First-principles data

cubic Y3UBi4 (Pm-3m, no. 221) by DFT (LDA) -> total magnetic moment per atom 0.35 μB per atom
tetragonal FeCo5Ni2 (I4/mmm, no. 139) by hybrid DFT (HSE06) -> total magnetic moment per atom 1.77 μB per atom
tetragonal FeAlO4 (I41md, no. 109) by BEEF-vdW (remark: not the ground state) -> total magnetic moment per atom 0.50 μB per atom
tetragonal IrCoGa2 (P4/mmm, no. 123), (110) face, film thickness 8.3 Å by r²SCAN+rVV10 -> total magnetic moment per atom 0.16 μB per atom
trigonal Na2ReI6 (P-31m, no. 162) by hybrid DFT (HSE06) (remark: not the ground state) -> total magnetic moment per atom 0.33 μB per atom
orthorhombic VAlF5 (Immm, no. 71), (001) face, film thickness 11.3 Å by DFT-PBEsol -> total magnetic moment per atom 0.43 μB per atom
MnNi2, (001) surface slab, ~11 Å thick ({100} of the parent cubic lattice), outermost Mn replaced by Fe by DFT-PBEsol -> total magnetic moment per atom 1.45 μB per atom
monoclinic UCrO4 (P21/c, no. 14), (001) face, film thickness 8.0 Å by hybrid DFT (HSE06) -> total magnetic moment per atom 0.67 μB per atom
VCo8 (I4/mmm), (110) surface, 15.7 Å film by DFT (r2SCAN) (remark: doubtful) -> total magnetic moment per atom 1.33 μB per atom
monoclinic VPt3S3Se5 (Cm, no. 8) by r²SCAN+D3(BJ) -> total magnetic moment per atom 0.10 μB per atom
tetragonal FeGaAl (I4mm, no. 107), (110) face, film thickness 10.7 Å by hybrid DFT (HSE06) -> total magnetic moment per atom 0.64 μB per atom
tetragonal MnFeGa (I4mm, no. 107), (110) face, film thickness 3.7 Å by DFT (r2SCAN) -> total magnetic moment per atom 2.32 μB per atom
cubic Cs2MnCl6 (Fm-3m, no. 225), (110) face, film thickness 10.7 Å by hybrid DFT (HSE06) -> total magnetic moment per atom 0.33 μB per atom
monoclinic NbWV2S5Te3 (Pm, no. 6) by SCAN+rVV10 -> total magnetic moment per atom 0.24 μB per atom
TiVAl2, (100) film, about 8 Å thick ({110} on the underlying tetragonal axes), with Tl for the outermost Al by DFT (r2SCAN) (remark: doubtful) -> total magnetic moment per atom 0.14 μB per atom
orthorhombic V2FePt3 (Cmmm, no. 65), (010) face, film thickness 11.3 Å by r²SCAN+rVV10 (remark: not the ground state; doubtful) -> total magnetic moment per atom 0.62 μB per atom
orthorhombic Mg2MnSe3 (Imm2, no. 44), (100) face, film thickness 4.2 Å by DFT (r2SCAN) (remark: not the ground state) -> total magnetic moment per atom 0.83 μB per atom
hexagonal iron (P6/mmm, no. 191) by DFT-PBEsol (remark: doubtful) -> total magnetic moment per atom 0.48 μB per atom [experiment: Fe (bcc ferrite (α)): saturation moment per atom = 2.22 μB]
orthorhombic uranium diarsenide (Pnma, no. 62), (010) face, film thickness 3.8 Å by DFT-PBEsol -> total magnetic moment per atom 0.00 μB per atom
monoclinic NdP5 (P21/m, no. 11), (001) face, film thickness 5.2 Å by PBEsol+SOC -> total magnetic moment per atom 0.50 μB per atom
rhombohedral Rh3Co4 (R-3m, no. 166), (11-20) face, film thickness 5.2 Å by r²SCAN+rVV10 -> total magnetic moment per atom 1.60 μB per atom
monoclinic CoCu2 (P2/m, no. 10) by HSEsol -> total magnetic moment per atom 0.70 μB per atom
rhombohedral Ba2RhNi (R3m, no. 160), (11-20) face, film thickness 4.2 Å by r²SCAN+rVV10 -> total magnetic moment per atom 0.22 μB per atom
double perovskite SFRO (I4/m, no. 87), (100) face, film thickness 11.0 Å by DFT (r2SCAN) (remark: doubtful) -> total magnetic moment per atom 0.30 μB per atom
monoclinic FeAsSe (P21/c, no. 14), (110) face, film thickness 11.8 Å by DFT (r2SCAN) (remark: doubtful) -> total magnetic moment per atom 0.33 μB per atom
trigonal CoPtCu4 (P-3m1, no. 164), (11-20) face, film thickness 7.8 Å by DFT (r2SCAN) -> total magnetic moment per atom 0.29 μB per atom
tetragonal U2Pt2Sn (P4/mbm, no. 127) by HSEsol -> total magnetic moment per atom 0.87 μB per atom
monoclinic Ta2Cr2MoFe (C2/m, no. 12) by DFT (r2SCAN) -> total magnetic moment per atom 0.61 μB per atom
monoclinic Sc3CoRh2Pt6 (C2/m, no. 12) by r²SCAN+SOC -> total magnetic moment per atom 0.21 μB per atom
monoclinic W2Mo2Co (Cm, no. 8), (010) face, film thickness 9.4 Å by DFT (r2SCAN) -> total magnetic moment per atom 0.32 μB per atom
trigonal TiCuAgF8 (P3m1, no. 156) by DFT (LDA) -> total magnetic moment per atom 0.02 μB per atom
monoclinic Mn4Fe4PdPtNi2 (Cm, no. 8) by DFT (r2SCAN) -> total magnetic moment per atom 2.22 μB per atom